Task: estimate the rev-vdW-DF2 result for a neutral Nb vacancy (VNb) in NbMoSSe3 (space group P3m1, trigonal) (24-atom host supercell, chemical potentials taken from the elemental phases).
Answer: defect formation energy 3.93 eV

Q: What does PET-OMAD-S (machine-learned potential) give for a neutral In vacancy (VIn) in Sn3In (space group Pm-3m, cubic) (supercell of 32 atoms, under indium-rich conditions)?
A: The defect formation energy is 0.46 eV.

Q: What does SevenNet-0 (machine-learned potential) give for a neutral In-on-Ga antisite defect (InGa) in IGZO (InGaZnO4) (space group Imma, orthorhombic) (28-atom host supercell, chemical potentials taken from the elemental phases)?
A: The defect formation energy is 0.88 eV.

Task: estimate the r2SCAN meta-GGA result for a neutral Th vacancy (VTh) in ThRu2B2 (space group Fddd, orthorhombic) (30-atom host supercell, chemical potentials taken from the elemental phases).
Answer: defect formation energy 4.25 eV

Task: estimate the AM05 result for a neutral Al vacancy (VAl) in Cu3Al (space group Pmmm, orthorhombic) (supercell of 32 atoms, under aluminum-rich conditions) (remark: doubtful: it includes the strain energy of another functional's geometry).
Answer: defect formation energy 2.14 eV

Q: What does DFT-LDA give for a neutral interstitial H atom (H_i) in ordered In0.75Ga0.25Se (space group P3m1, trigonal) (32-atom host supercell, chemical potentials taken from the elemental phases) (remark: doubtful: it includes the strain energy of another functional's geometry)?
A: The defect formation energy is 1.06 eV.

Task: estimate the DFT (PBEsol) result for a neutral Sb vacancy (VSb) (site 3 of 7) in Ga4Al3Sb7 (space group R3m, rhombohedral) (42-atom host supercell, chemical potentials taken from the elemental phases).
Answer: defect formation energy 3.04 eV

Task: estimate the rSCAN result for a neutral Co vacancy (VCo) (8-fold site) in Fe2Co3 (space group I4/mmm, tetragonal) (supercell of 25 atoms, under iron-rich conditions) (remark: doubtful: it includes the strain energy of another functional's geometry).
Answer: defect formation energy 1.85 eV

Task: estimate the r2SCAN meta-GGA result for a neutral Rh-on-Al antisite defect (RhAl) (next to 2 Ir and 6 Rh) in IrRh2Al3 (space group Cmmm, orthorhombic) (24-atom host supercell, chemical potentials taken from the elemental phases) (remark: doubtful: it includes the strain energy of another functional's geometry).
Answer: defect formation energy 3.16 eV

Task: estimate the DFT-LDA result for a neutral B vacancy (VB) (site 6 of 6) in B2NP (space group Cm, monoclinic) (24-atom host supercell, chemical potentials taken from the elemental phases) (remark: doubtful: it includes the strain energy of another functional's geometry).
Answer: defect formation energy 2.97 eV

Task: estimate the SevenNet-0+D3(BJ) (machine-learned potential) result for a neutral O vacancy (VO) (next to 1 Ti) in Ba3ZrTi2O9 (space group Cmm2, orthorhombic) (30-atom host supercell, chemical potentials taken from the elemental phases).
Answer: defect formation energy 5.35 eV

Q: What does rev-vdW-DF2 give for a neutral Te vacancy (VTe) (next to 6 Ge) in Ge2Sc2Te5 (space group P-3m1, trigonal) (36-atom host supercell, chemical potentials taken from the elemental phases)?
A: The defect formation energy is 2.40 eV.